MnAg₂Au₅ (space group I4/mmm)
functional: DFT (r2SCAN)
rigidity modulus: 29.3 GPa
Young's modulus: 81.9 GPa
ν: 0.40
mass per unit volume: 15.2 g cm⁻³
bulk modulus B: 133 GPa
universal anisotropy: 0.90

MgZnAl (space group Pnma)
functional: DFT (r2SCAN)
Fermi-level density of states: 0.26 per eV per atom

Rb₂ZnPdF₆ (space group Fm-3m)
functional: DFT (r2SCAN)
cell volume per atom: 14.9 Å^3/atom

La₂NiAu₂ (space group C2/m)
functional: DFT (r2SCAN)
mean La Bader volume: 22.8 Å3
mean Ni Bader volume: 17.8 Å3
mean Au Bader volume: 28.9 Å3